Computed values

Q: What does DFT (r2SCAN) give for H diffusion along the coincidence interface of Mo(110) with TiN(001) (12:10 heterointerface supercell, azimuthal angle 26.2°, misfit strain of -1.9% and -4.1% accommodated in TiN) (remark: this method missed its lab check; an idealized interface)?
A: The substitutional H energy relative to the most stable H site there is 1.43 eV and the relative energy of interstitial H, referenced to the most stable H state there is 0.00 eV.